Calculated properties

We ran SCAN on Ag (R$\bar{3}$m) and found that its electronic DOS in a window of about ±0.4 eV centered on the Fermi energy is 0.261 states/eV per atom.